Calculated properties

Formula  Case  Theory  Remark  Core-level As 3d5/2 binding energy (from the vacuum level of the adsorbate-free surface, calibrated to one measured line) [eV]
clean GaAs(110) slab  surface As atom (bonded to 3 Ga, and to Sn of the adsorbate; 0.4 Å below the adsorbate-free surface's top heavy atom) beside intact adsorbed Sn(NMe2)4, surface coverage 0.74 nm⁻²  r2SCAN ΔSCF on r2SCAN+rVV10 geometries  its lab check passed, but had no case like this; partly dissociated, with a bond stretched by over 18%; its calibration, in a metal, may not carry over  45.63